First-principles data

formula & symmetry & case & method & result \\
\hline
HfZrN2 & P-6m2, #187 & - & GGA-PBEsol & density of states within about 0.4 eV of the Fermi level 0.251 states/eV per atom; shear modulus (Hill average) 163.9 GPa; Young's modulus (Hill average) 409.4 GPa; elastic constant C11 523.7 GPa; elastic constant C12 150.5 GPa; elastic constant C13 134.3 GPa \\
SnPt11Al4 & Pm & close pair & SOGGA & density of states within about 0.4 eV of the Fermi level 0.259 states/eV per atom \\
Hf2PdNi3Al2 & P-4m2, #115 & neutral Pd_Ni center (site 1 of 3), 32 atoms/cell & HISS & density of states within about 0.4 eV of the Fermi level 0.436 states/eV per atom \\
A15-type V3Ge & - & As_Ge center, 1 out of 8 & r2SCAN+SOC & density of states within about 0.4 eV of the Fermi level 1.150 states/eV per atom \\
Ta4WC2N3 & P3m1, #156 & neutral N_C center (next to 6 Ta), 40 atoms/cell & r²SCAN & density of states within about 0.4 eV of the Fermi level 0.248 states/eV per atom \\
BaAu11Zn & C2/m, #12 & - & GGA-PBEsol & density of states within about 0.4 eV of the Fermi level 0.275 states/eV per atom; shear modulus (Hill average) 21.80 GPa; Young's modulus (Hill average) 61.82 GPa; Poisson's ratio (Hill average) 0.418 \\
rutile-type IrO2 & - & - & HISS+SOC & density of states within about 0.4 eV of the Fermi level 0.233 states/eV per atom \\
Pd3In & Fmmm & - & HSE03 & density of states within about 0.4 eV of the Fermi level 0.324 states/eV per atom \\
Ti3Te2Se2 & Pm, #6 & Br_Se center (site 2 of 4), with 12.5% bromine & r²SCAN & density of states within about 0.4 eV of the Fermi level 0.642 states/eV per atom \\
Mg3ZrCu4 & R-3m, #166 & neutral Zr_Mg center (14-fold site), 32 atoms/cell & r²SCAN & density of states within about 0.4 eV of the Fermi level 0.454 states/eV per atom \\
W3Mo & I4/mmm, #139 & neutral Va_W center (site 1 of 3), 32 atoms/cell & r²SCAN & density of states within about 0.4 eV of the Fermi level 0.528 states/eV per atom \\
AgMnTiS4 & Imma, #74 & neutral Mn_i center, 28 atoms/cell & MGGAC & density of states within about 0.4 eV of the Fermi level 0.306 states/eV per atom; spin polarisation near the Fermi level -7.26 %; net spin moment of the cell 5.029 μB; largest spin moment on one atom 4.222 μB \\
rutile VO2 & P42/mnm, #136 & Ag_V center, 1 out of 8 & GGA-PBEsol & density of states within about 0.4 eV of the Fermi level 0.411 states/eV per atom; spin polarisation near the Fermi level 56.36 %; net spin moment of the cell 3.978 μB; largest spin moment on one atom 0.889 μB \\
AgCu3Zn4 & P4/mmm & neutral Ag-on-Cu antisite (site 2 of 3), 32-atom cell & r²SCAN & density of states within about 0.4 eV of the Fermi level 0.237 states/eV per atom \\
IrPd2Te6 & P-31m, #162 & neutral Va_Pd center, 27 atoms/cell & BEEF-vdW & density of states within about 0.4 eV of the Fermi level 0.428 states/eV per atom \\
Zr3Ir2NiZn2Ga & Cm, #8 & - & GGA-PBEsol & density of states within about 0.4 eV of the Fermi level 0.635 states/eV per atom \\